Calculated properties

SevenNet-0 (machine-learned potential) predicts that ScRuNiGe2 (space group I-4m2) (remark: without LO-TO splitting) has a highest zone-center phonon frequency of 276 cm⁻¹.